r2SCAN run on SrLaCuN2 in C2/m finished: energy of formation = -0.96 eV per atom